Calculated properties

Q: What does DFT-PBEsol give for the (110) surface of zinc-blende GaBi (F-43m) (13.4 Å film)?
A: The work function Φ is 4.12 eV.

Task: estimate the DFT-r2SCAN result for a (0001) film of Zr3Al (about 10 Å thick).
Answer: work function Φ 4.07 eV